Computed values

Within r2SCAN-L, SrOs2O6 (P-31m) (+0.5% biaxial strain in the (0001) plane) is found to have a mean atomic volume of 14.1 Å3/atom.
Within HISS, ScGa4AlP6 (P3m1) (remark: doubtful: the cell is unstable against strain in DFT) is found to have an isotropic shear modulus μ (Hill approximation) of 17.55 GPa, an E_Hill of 49.43 GPa, a C11 of 160.1 GPa, a C12 of 56.92 GPa, a C13 of 47.45 GPa and a C33 of 185.8 GPa.
Within DFT-HSE06, Rb2PtH4 (I4/mmm) (same cell size and shape as K2PtH4) is found to have a calculated smallest valence-to-conduction band gap at the same k-point of 3.933 eV.
Within WC, Ta5Pt (Cmmm) is found to have a mean atomic volume of 17.2 Å3/atom.
InLaYAl (F-43m) was studied in SCAN (remark: doubtful: it includes the strain energy of another functional's geometry), where its E_f equals -0.55 eV atom⁻¹.
Within DFT-HSE06, BaPbWO6 (P312) (under 2 GPa pressure) is found to have a calculated band-gap energy of 2.67 eV.
Within AM05, GeTa2C2Sn (I-4m2) is found to have a mean atomic volume of 17.2 Å3/atom.
ordered Sc0.5In0.25Al0.25N (P3m1) was studied in PET-OMAD-S (machine-learned potential), where its C44 equals 50.69 GPa, its Poisson's ratio ν_H in the Hill approximation equals 0.355, its longitudinal wave velocity of the polycrystalline aggregate equals 6.842 km/s, its polycrystalline shear wave velocity equals 3.240 km/s and its θ_D from elastic constants equals 455.8 K.
Within GAM, ordered Zr2Si0.5Ge0.5 (Imma) is found to have a N(E) within ~0.4 eV of E_F of 0.691 states/eV per atom.
PdTe5 (P2/m) (shear strain of +1.8% between the [100] and [010] directions) was studied in DFT-r2SCAN, where its calculated band-gap energy equals 0.00 eV.
Within DFT-HSE06, MgCu2SiTe4 (I-42m) is found to have a mean atomic volume of 28.0 Å3/atom.
AuAs (Cmcm) (on the lattice of AuSb) was studied in DFT-r2SCAN, where its wavenumber of the lowest-lying optical phonon at the Brillouin zone centre (negative if imaginary) equals -50.23 cm⁻¹.
Within DFT-HSE06, Ti2GaC (R3m) is found to have a calculated band-gap energy of 0.00 eV.
MgGa4O7 (C2/c) (at 3 GPa) was studied in DFT-r2SCAN, where its mean atomic volume equals 12.0 Å3/atom.
Within PBEsol+DMFT, VTaP2 (Imm2) is found to have a largest lasting magnetic moment of any d shell in the paramagnetic regime of 0.013 μB, a maximum equal-time d-shell moment of 1.837 μB and an effective mass enhancement of 1.135.
ZnVN2 (R-3m) (same cell size and shape as MgVN2) was studied in DFT-r2SCAN, where its ρλ figure of merit for basal-plane transport equals 6.123 10⁻¹⁶ Ω m² and its ρλ along the c-axis equals 68.17 10⁻¹⁶ Ω m².
Within DFT-PBEsol, Mg6Pd2Ga (P-3m1) is found to have a mean atomic volume of 17.9 Å3/atom.
Y4As3S (Cmmm) was studied in HISS, where its N(E) within ~0.4 eV of E_F equals 0.189 states/eV per atom and its highest phonon frequency at q = 0 for the cell used in the calculation equals 245.5 cm⁻¹.
CGe6Si (P3m1) was studied in DFT-HSE06, where its N(E) within ~0.2 eV of E_F equals 0.058 states/eV per atom.
Within GFN1-xTB (tight binding), 10H-SiC (P3m1) (-0.5% biaxial strain in the (10-10) plane) is found to have a strain energy E_s of 0.808 meV/atom and a half-trace of the in-plane stress tensor (compression negative) of -2.303 GPa.
AlTe (R-3m) was studied in TASK, where its calculated smallest valence-to-conduction band gap at the same k-point equals 3.047 eV.
RbTlS (R3m) was studied in DFT-PBEsol, where its total (electronic + ionic) dielectric constant equals 9.7.
Within vdW-DF-C09, Pt3Rh (Pm-3m) (at 4 GPa) is found to have a mean atomic volume of 14.6 Å3/atom.
WCo2 (Cmcm) was studied in LAK, where its N(E) within ~0.2 eV of E_F equals 0.995 states/eV per atom.